First-principles data

gas-phase reaction Sn(CH3)(NH2)3 + NH3 → Sn(NH2)4 + CH4 | CCSD(T)//ωB97X-D3(BJ) | enthalpy of reaction at 298 K: -23.9 kJ/mol
second transition state in the aqueous cleavage of the Si-O bond of Si(OSiH3)(OH)2-OH (a cluster model of SiO2) by F⁻ with NH4⁺, 3 further explicit waters, etchant at 1 mol/L, its parts already together, associative path; at this point: 2 H transfers | ωB97M-V/SMD//B3LYP-D4 | Wiberg index of the scissile Si–O bond to the leaving group: 0.50 | IAO charge on the central Si atom: 1.91 e | leaving-oxygen IAO charge: -0.80 e
aqueous Si(OH)2-CH2 in the ring Si(OH)2CH2(SiH2CH2), before the bond indicated by the dash is attacked | ωB97M-V/SMD//B3LYP-D4 | Wiberg index of the scissile Si–C bond to the leaving group: 0.78 | IAO charge on the central Si atom: 1.72 e | leaving-carbon IAO charge: -1.14 e | HOMO level: -10.122 eV | E_LUMO (possibly a diffuse state): 0.829 eV
Nb at the Σ5 (310)[001] symmetric tilt grain boundary in fcc Ir, one solute atom per 0.94 nm² | PBEsol (remark: the same calculation in r2SCAN missed its lab check) | ΔE_seg for the most stable segregation site, bulk Ir substitutional reference (negative = attractive): -0.32 eV